With r²SCAN, we obtain for RhV3Ti2 (space group R-3m, no. 166) a mean density of states in a window of roughly ±0.2 eV centred on EF of 0.542 states/eV per atom, an isotropic shear modulus μ (Hill approximation) of 73.58 GPa, a Hill-averaged Young's modulus of 194.9 GPa, a single-crystal elastic constant C11 of 262.8 GPa, a single-crystal elastic constant C12 of 125.0 GPa and a single-crystal elastic constant C13 of 149.0 GPa. With OFR2, we obtain for Ti2LaB2 (space group I4/mmm, no. 139) a mean density of states in a window of roughly ±0.2 eV centred on EF of 0.718 states/eV per atom. With r²SCAN, we obtain for ZrMo4 (space group I4/m, no. 87) (on the lattice of Ta4Zr) a mean density of states in a window of roughly ±0.2 eV centred on EF of 0.647 states/eV per atom. Calculations on cubic PbBaO3 with PBEsol+U yield a mean density of states in a window of roughly ±0.2 eV centred on EF of 0.375 states/eV per atom. With r²SCAN, we obtain for AlAg5NiRu (space group Pmm2, no. 25) a mean density of states in a window of roughly ±0.2 eV centred on EF of 0.476 states/eV per atom, a spin polarization around the Fermi energy of -28.75 % and a highest spin magnetic moment among all atomic sites of 1.112 μB. With BEEF-vdW, we obtain for Cd3V (space group Pm-3m, no. 221) (-1.5% uniaxial strain along [110], other dimensions held) (remark: not the ground state) a mean density of states in a window of roughly ±0.2 eV centred on EF of 0.810 states/eV per atom, an avg. Fermi velocity vF of 4.039 10⁵ m/s, a spin polarization around the Fermi energy of 27.86 %, a highest spin magnetic moment among all atomic sites of 2.631 μB, a ΔE vs. the undeformed cell of 1.480 meV/atom and a σ (uniaxial, tension positive) of -1.545 GPa. Calculations on Cr4V3Si (space group Pmmm, no. 47) with GGA-PBEsol yield a mean density of states in a window of roughly ±0.2 eV centred on EF of 0.975 states/eV per atom. With LAK, we obtain for Fe2WV2 (space group R-3m, no. 166) (remark: doubtful) a mean density of states in a window of roughly ±0.2 eV centred on EF of 0.432 states/eV per atom, a spin polarization around the Fermi energy of -1.11 % and a highest spin magnetic moment among all atomic sites of 2.730 μB. With vdW-DF-cx, we obtain for Ti2TaCu6 (space group P6/mmm) (at 3 GPa) a mean density of states in a window of roughly ±0.2 eV centred on EF of 0.487 states/eV per atom. Calculations on AlW6Nb (space group R-3m, no. 166) with r2SCAN+SOC yield a mean density of states in a window of roughly ±0.2 eV centred on EF of 0.518 states/eV per atom. With LDA, we obtain for TaK2I6 (space group Fm-3m, no. 225) a mean density of states in a window of roughly ±0.2 eV centred on EF of 0.720 states/eV per atom. Calculations on In3Ti2 (space group P4/m, no. 83) with LDA yield a mean density of states in a window of roughly ±0.2 eV centred on EF of 0.628 states/eV per atom. Calculations on AuOF (space group C2/m, no. 12) with GGA-PBEsol yield a mean density of states in a window of roughly ±0.2 eV centred on EF of 0.788 states/eV per atom. With r²SCAN, we obtain for ScTi2In3 (space group Cmmm) (on the lattice of ScZr2In3) a mean density of states in a window of roughly ±0.2 eV centred on EF of 0.954 states/eV per atom. Calculations on NiCo3Pt (space group R3m, no. 160) (+0.75% uniaxial strain along [010]) with GGA-PBEsol yield a mean density of states in a window of roughly ±0.2 eV centred on EF of 1.136 states/eV per atom, a spin polarization around the Fermi energy of -71.69 %, a highest spin magnetic moment among all atomic sites of 1.805 μB, a ΔE vs. the undeformed cell of 0.664 meV/atom and a σ (uniaxial, tension positive) of 2.446 GPa. With r²SCAN, we obtain for CaLa3Te4 (space group Cmmm) (on the lattice of SrLa3Te4) a mean density of states in a window of roughly ±0.2 eV centred on EF of 0.598 states/eV per atom. Calculations on Au5HfY4 (space group P4/mmm, no. 123) with GGA-PBEsol (remark: doubtful) yield a mean density of states in a window of roughly ±0.2 eV centred on EF of 0.798 states/eV per atom. Calculations on FeV3Nb2 (space group R-3m, no. 166) (+1.6% biaxial strain in the (0001) plane) with revTPSS yield a mean density of states in a window of roughly ±0.2 eV centred on EF of 0.906 states/eV per atom. Calculations on PtCoRhTa (space group Pmmm, no. 47) with GGA-PBEsol yield a mean density of states in a window of roughly ±0.2 eV centred on EF of 0.528 states/eV per atom, an avg. Fermi velocity vF of 3.266 10⁵ m/s, a spin polarization around the Fermi energy of -20.88 %, an isotropic shear modulus μ (Hill approximation) of 156.6 GPa, a Hill-averaged Young's modulus of 396.2 GPa and a highest spin magnetic moment among all atomic sites of 0.671 μB. With BEEF-vdW, we obtain for Pt3V2 (space group Immm, no. 71) (at 6 GPa) a mean density of states in a window of roughly ±0.2 eV centred on EF of 0.873 states/eV per atom. Calculations on Ti3STe5 (space group P3m1, no. 156) (+3% biaxial strain in the (0001) plane) with r2SCAN+D3(BJ) yield a mean density of states in a window of roughly ±0.2 eV centred on EF of 0.458 states/eV per atom, a ΔE vs. the undeformed cell of 13.38 meV/atom and an average in-plane stress (tensile positive) of 2.614 GPa. Calculations on PdAu6Ga (space group I4/mmm) with r²SCAN yield a mean density of states in a window of roughly ±0.2 eV centred on EF of 0.287 states/eV per atom. Calculations on Hf4CrCN4 (space group I4mm) with LAK yield a mean density of states in a window of roughly ±0.2 eV centred on EF of 0.236 states/eV per atom, a spin polarization around the Fermi energy of 10.67 % and a highest spin magnetic moment among all atomic sites of 3.151 μB. Calculations on WV3Ta2 (space group R-3m, no. 166) (-2% biaxial strain in the (11-20) plane) with GGA-PBEsol (remark: doubtful: the average over energy may be far from the value at the Fermi level itself, and can even change the other way) yield a mean density of states in a window of roughly ±0.2 eV centred on EF of 0.552 states/eV per atom. With r²SCAN, we obtain for NiSbSn (space group R-3m) a mean density of states in a window of roughly ±0.2 eV centred on EF of 0.475 states/eV per atom. With HSEsol, we obtain for AlV2 (space group I4/mmm, no. 139) a mean density of states in a window of roughly ±0.2 eV centred on EF of 0.481 states/eV per atom, an avg. Fermi velocity vF of 4.650 10⁵ m/s, an isotropic shear modulus μ (Hill approximation) of 109.8 GPa, a Hill-averaged Young's modulus of 272.2 GPa, a single-crystal elastic constant C11 of 294.1 GPa and a single-crystal elastic constant C12 of 150.5 GPa. Calculations on Al3NiPt2Hf3 (space group P-62m, no. 189) (+1.6% uniaxial strain along [0001]) with LDA yield a mean density of states in a window of roughly ±0.2 eV centred on EF of 0.320 states/eV per atom, a ΔE vs. the undeformed cell of 1.667 meV/atom and a σ (uniaxial, tension positive) of 1.504 GPa. Calculations on Cu7Rh (space group Fm-3m, no. 225) (-2% biaxial strain in the (001) plane) with LDA yield a mean density of states in a window of roughly ±0.2 eV centred on EF of 0.431 states/eV per atom, a ΔE vs. the undeformed cell of 5.292 meV/atom and an average in-plane stress (tensile positive) of -4.091 GPa. With LDA+SOC, we obtain for Ni2SSe2 (space group R-3m) (at 6 GPa) a mean density of states in a window of roughly ±0.2 eV centred on EF of 0.584 states/eV per atom. Calculations on ScMnPt2 (space group P4/mmm) with PBEsol+SOC yield a mean density of states in a window of roughly ±0.2 eV centred on EF of 0.431 states/eV per atom, a highest spin magnetic moment among all atomic sites of 3.538 μB and a maximum absolute m_orb over all atomic sites of 0.038 μB. Calculations on PdHfAs (space group P-62m, no. 189) with LDA yield a mean density of states in a window of roughly ±0.2 eV centred on EF of 0.581 states/eV per atom. Calculations on Fe2Si (space group P-3m1, no. 164) (-1.6% uniaxial strain along [0001]) with HSE yield a mean density of states in a window of roughly ±0.2 eV centred on EF of 0.307 states/eV per atom, a spin polarization around the Fermi energy of -13.30 % and a highest spin magnetic moment among all atomic sites of 2.951 μB.